DFT results

DD-PBE0 predicts that self-trapped holes (a peroxide at charge +2) in amorphous In-Ga-Zn oxide (In:Ga:Zn = 2:1:3) (remark: a learned potential made the glass; not checked against measurements, and a related check on crystals missed) has a SD of ε(+2/0) over sites at the valence band top of 0.18 eV. r2SCAN meta-GGA gives an O atom (bonded to 3 In and 1 Ga; 3.81 Å from the defect) at an O vacancy holding one H (charge +1; as H on metal; the missing O was bonded to 3 In; nearest metals In at 2.0 Å, In at 2.5 Å, In at 3.2 Å, In at 3.3 Å and Ga at 3.5 Å) in amorphous In-Ga-Zn oxide (In:Ga:Zn = 3:2:1) (remark: such values missed their lab check; a learned potential made the glass; the sign means little, as η is near 1) a ¹⁷O quadrupolar coupling constant C_Q of -2.33 MHz and a quadrupolar asymmetry of 0.91.